Simulation summary

Q: What does vdW-DF3-opt2 give for Sr4MgZn3 in Pmm2?
A: The mean density of states in a window of roughly ±0.4 eV centred on EF is 0.925 states/eV per atom.

Task: estimate the PBEsol result for the neutral point defect Li_Re in LiNbO3-type LiReO3 (40-atom cell).
Answer: mean density of states in a window of roughly ±0.4 eV centred on EF 0.355 states/eV per atom

Q: What does vdW-DF3-opt1 give for the point defect La_Ba in orthorhombic BaCd2 intermetallic in Imma (1 in 8)?
A: The mean density of states in a window of roughly ±0.4 eV centred on EF is 0.817 states/eV per atom.

Task: estimate the MS1 result for the neutral point defect B_i in tetragonal cobalt gold selenide Co2AuSe4 in I41/amd (28-atom cell).
Answer: mean density of states in a window of roughly ±0.4 eV centred on EF 0.281 states/eV per atom